Within LDA, a (010) thin film of Ga3PtRu2 (film thickness ~13 Å, {110}-oriented with respect to the parent cubic axes, Fe in place of the outermost Ru) (remark: doubtful) is found to have a density of states within about 0.2 eV of the Fermi level of 0.733 states/eV per atom.
Within PBEsol, TaYGe in P4/nmm is found to have a density of states within about 0.2 eV of the Fermi level of 0.989 states/eV per atom.
Within HISS, the (100) surface of Sn4PSe3 in I4/mmm (5.8 Å slab) (remark: doubtful) is found to have a density of states within about 0.2 eV of the Fermi level of 0.301 states/eV per atom.
The (11-20) surface of Ni2CuAl4 in R-3m (10.1 Å film) was studied in HSE06, where its density of states within about 0.2 eV of the Fermi level equals 0.283 states/eV per atom.
Within HSE06, the (110) surface of HgEu in Pm-3m (13.4 Å slab) (remark: doubtful) is found to have a density of states within about 0.2 eV of the Fermi level of 0.615 states/eV per atom.
The (111) surface of Tl3Sm in Pm-3m (5.5 Å slab) was studied in PBEsol (remark: doubtful), where its density of states within about 0.2 eV of the Fermi level equals 3.049 states/eV per atom.
The (010) surface of SnAu3Mg2Sr3 in Amm2 (13.5 Å slab) was studied in PBEsol, where its density of states within about 0.2 eV of the Fermi level equals 0.651 states/eV per atom.
Within HSE06, the (110) surface of InY5Se4 in I4/m (12.9 Å slab) is found to have a density of states within about 0.2 eV of the Fermi level of 0.318 states/eV per atom.